Simulation summary

[DFT (r2SCAN)] PbTi2O6 (space group C2/m): Frohlich mass (hole) = 2.7 m_e, Frohlich mass (electron) = 0.74 m_e
[DFT (r2SCAN)] MnGa2Se4 (space group I-42m): rms displacement along one axis at 298 K (Mn) = 0.118 Å, rms displacement along one axis at 298 K (Ga) = 0.106 Å, rms displacement along one axis at 298 K (Se) = 0.106 Å
[r²SCAN + SOC] pyrostilpnite Ag3SbS3, electrons in the conduction band: Seebeck coefficient at 300 K (doping 1e+18 per cm³) = -538 μV/K, Seebeck coefficient at 300 K (doping 1e+19 per cm³) = -346 μV/K, Seebeck coefficient at 300 K (doping 1e+20 per cm³) = -183 μV/K, Seebeck coefficient at 300 K (doping 1e+21 per cm³) = -66 μV/K
[r²SCAN and r²SCAN+rVV10] W2TeSe3 (space group P3m1): highest polar longitudinal frequency = 304 cm-1